{"compound": "La4B4ICl4", "space_group": "C2/m", "method": "r²SCAN+rVV10", "closest B–B contact distance [angstrom]": 1.59, "NN La–B separation [angstrom]": 2.66, "NN La–Cl separation [angstrom]": 2.93, "NN La–I separation [angstrom]": 3.49}